DFT results

DFT (LDA) run on ZrNbCGe (P-3m1), neutral Ge-on-Nb antisite, 32-atom cell finished: density of states within about 0.4 eV of the Fermi level = 0.403 states/eV per atom
rev-vdW-DF2 run on tetragonal Nb3Si2 (No. 127) finished: density of states within about 0.4 eV of the Fermi level = 0.600 states/eV per atom